When Hf₆TaNbAl₄ in C2/m is calculated with HSE06, the density of states within about 0.4 eV of the Fermi level is 0.639 states/eV per atom and the energy of mixing from Hf3NbAl2 and Hf3TaAl2 in the P-3m1 structure is 0.897 meV/atom. We ran HSE12 on 2H-ScCuO₂ in P6₃/mmc (uniaxial [1-100] strain of -3%, laterally clamped) and found that its calculated band gap is 4.02 eV. Measurements on unstrained ScCuO2 (phase not stated) find a band gap of 3.5 eV. When KSr2O6I in R-3 is calculated with r2SCAN, the volume is 15.4 Å³ per atom. When Sr2Ru4Ge2AsP in Amm2 (+1% biaxial strain in the (100) plane) is calculated with r2SCAN, the lattice constant a is 5.937 Å, the lattice constant b is 6.017 Å, the lattice constant c is 10.73 Å, the density is 7.195 g/cm³, the mean distance to the nearest neighbour is 2.544 Å and the shortest distance from Ge to its first shell of neighbours is 2.429 Å.